r²SCAN+rVV10 run on tetragonal LaPbS [P4/nmm, tetragonal], (102) face (remark: perhaps lowered by a distortion) finished: γ_surf = 0.67 J/m^2
DFT-r2SCAN run on Mg3Ni2 [P4/mbm], (102) surface, no spin finished: γ_surf = 1.13 J/m^2
DFT-r2SCAN run on monoclinic Sn5Ni4CoZr3Sc2 [C2, monoclinic], (10-1) face finished: γ_surf = 1.73 J/m^2
DFT-r2SCAN run on HfZrSe3S [P3m1], (11-20) surface finished: γ_surf = 0.72 J/m^2
DFT-r2SCAN run on hexagonal Mo6K2N9 [P-62m, hexagonal], (0001) face finished: γ_surf = 0.48 J/m^2
DFT-r2SCAN run on orthorhombic NiCrB3 [Cmcm, orthorhombic], (150) face finished: γ_surf = 2.16 J/m^2
DFT-r2SCAN run on cubic AlWTi2 [Fm-3m, cubic], (310) face finished: γ_surf = 2.53 J/m^2
DFT-r2SCAN run on Li2CaGeO4 [I-42m], (001) surface, another cut (remark: may be polar) finished: γ_surf = 2.12 J/m^2
r²SCAN+rVV10 run on Na4Li3Ba8AgTe8F8 [Pmm2], (012) surface finished: γ_surf = 0.48 J/m^2
r²SCAN+D4 run on β-cuprous iodide [P-3m1, trigonal], (10-11) face finished: γ_surf = 0.17 J/m^2
DFT-r2SCAN run on orthorhombic TiBeN2 [Pna21, orthorhombic], (110) face finished: γ_surf = 1.59 J/m^2
r²SCAN+rVV10 run on rhombohedral GeNCl [R3m, rhombohedral], (01-18) face (remark: may be polar) finished: γ_surf = 0.89 J/m^2
DFT-r2SCAN run on cubic ReBaO3 [Pm-3m, cubic], (110) face (remark: may be polar) finished: γ_surf = 1.80 J/m^2
DFT-r2SCAN run on BeMo2N4 [P63/mmc], (10-10) surface finished: γ_surf = 0.69 J/m^2
DFT-r2SCAN run on LaAlBr6 [P-1], (10-1) surface (remark: perhaps lowered by a distortion) finished: γ_surf = 0.09 J/m^2
DFT-PBEsol run on TiWRe2 [Fm-3m], (111) surface finished: γ_surf = 3.69 J/m^2
DFT-r2SCAN run on monoclinic YHoLi2Te4 [P2/m, monoclinic], (10-1) face finished: γ_surf = 0.44 J/m^2
DFT-r2SCAN run on hexagonal W4TiC5 [P63/mmc, hexagonal], (10-13) face finished: γ_surf = 3.61 J/m^2
DFT-r2SCAN run on Ti6Ru6OsAl [R-3], (40-41) surface finished: γ_surf = 3.10 J/m^2
DFT-r2SCAN run on orthorhombic BiAc2O2 [Cmce, orthorhombic], (312) face finished: γ_surf = 0.69 J/m^2
DFT-r2SCAN run on cubic InPt4La [F-43m, cubic], (311) face finished: γ_surf = 1.32 J/m^2
DFT-r2SCAN run on rhombohedral SnCaN2 [R-3m, rhombohedral], (10-14) face finished: γ_surf = 0.91 J/m^2
DFT-r2SCAN run on tetragonal CdCu2SiS4 [I-42m, tetragonal], (001) face (remark: may be polar) finished: γ_surf = 1.31 J/m^2
DFT-r2SCAN run on cubic Co2MnSc [Fm-3m, cubic], (331) face finished: γ_surf = 2.00 J/m^2